Calculated properties

[r²SCAN+rVV10] CuMnGaS3 [C2221]: electron density-of-states effective mass = 0.55 m0, density of states effective mass of holes mdh = 2.19 m0, minimum energy separation to the next conduction band for states near the CBM = 0.16 eV, m*e along the lightest axis = 0.52 m0, maximum directional electron effective mass = 1.11 m0, energy separation between the CBM and the opposite-spin conduction band edge = 0.00 eV
[r²SCAN+rVV10] Li8As2Se [R-3m]: shear modulus = 32 GPa, elastic modulus = 75 GPa
[r²SCAN] Zr2Zn3Ga [R-3m], (02-21)-oriented surface: surface energy σ = 1.7 J/m^2
[r²SCAN+rVV10] CaYBiS4 [P2/m]: mass density = 4.36 g/cc, signed distance to the hull of all other phases (positive above) = 47 meV/atom, cohesive energy = 4.75 eV/atom
[r²SCAN] CaNi3Sb2 [C2/m]: theoretical band gap = 0.0 eV
[r²SCAN] NaV3O8 [P21/m]: volume per atom = 12 A^3/atom
[RPBE] La4Bi2Te [I-42d] (remark: −3.31 eV on another face): ΔE_O (RPBE) = -3.038 eV
[GGA-PBEsol] CaYCu4Si4 [P4/mmm]: formation energy from the elements = -0.6 eV/atom
[r²SCAN] Sc3GaN2 [P63/mmc]: shear modulus = 101 GPa, elastic modulus = 244 GPa
[r²SCAN+rVV10] Th2S3 [C2/m]: formation energy from the elements = -2.1 eV/atom [lab value: Th2S3 (Pnma): formation enthalpy = -262 kcal/mol (298 K)]
[HSE] ZrSn2O6 [Pbcn]: theoretical direct gap Eg^dir = 4.33 eV
[r²SCAN] MgZr2 [R-3m]: volume per atom = 24 A^3/atom